- Fe5NiGa2 in I4/mmm, under biaxial strain of -2% in the (100) plane: r²SCAN+rVV10 net magnetic moment μ 1.6 μB per atom